DFT results

- Li2Mg3Au2Cd (space group No. 115): r2SCAN volume 17.5 Å³ per atom
- La2Ni9Al (space group No. 65): r2SCAN volume 14.3 Å³ per atom
- NaAcAu2P2 (space group No. 164): r2SCAN volume 22.2 Å³ per atom
- RhAg3Zn4 (space group No. 123): r2SCAN volume 14.9 Å³ per atom
- Rb3CrNp2S6 (space group No. 12): r2SCAN+rVV10 volume 26.3 Å³ per atom
- K2Sc2USe6 (space group C2/m): r2SCAN+rVV10 volume 29.0 Å³ per atom
- V2Ru5Rh (space group No. 139): r2SCAN volume 13.4 Å³ per atom
- NaRhF4 (space group No. 14): r2SCAN volume 12.2 Å³ per atom
- Rh3Sn7 (space group No. 229): r2SCAN volume 20.9 Å³ per atom
- Nd2Co3Ga9 (space group No. 63): r2SCAN volume 16.0 Å³ per atom
- CaMg2Zn6 (space group P6/mmm): r2SCAN volume 18.1 Å³ per atom
- SrZnOS (strontium zinc oxysulfide) (space group No. 29): r2SCAN volume 19.5 Å³ per atom